Calculated properties

| crystal | space group | functional | result | experiment |
|---|---|---|---|---|
| BiFeO3 | P4mm | r2SCAN | maximum spin magnetic moment on a single atom 3.909 Bohr magnetons | BiFeO3 (R3c): ordered moment 3.75 μB (for Fe) |
| NaNiO2 | P63/mmc | PBEsol | ΔE$_f$ -0.85 eV per atom | - |